Computed values

alpha-quartz GeO2, neutral vacancy on the germanium sublattice (VGe), 27-atom cell
functional: HSE06@PBE
calculated width of the largest electronic gap close to EF: 1.168 eV
calculated highest occupied to lowest unoccupied eigenvalue gap: 0.805 eV
total magnetization of the cell: 4 μB
largest on-site spin moment: 0.611 μB
experimental value: undoped GeO2 (hexagonal, quartz type, P3121): band gap = 6.6 eV